With r2SCAN+SOC, we obtain for B2 VRu a N(E) within ~0.4 eV of E$_{F}$ of 1.577 states/eV per atom.
Calculations on neutral C$_\text{i}$ in Ba1 Cu1 Pd1 Sb2 (space group P4/nmm, tetragonal) (30-atom supercell) with HSEsol yield a N(E) within ~0.4 eV of E$_{F}$ of 0.337 states/eV per atom.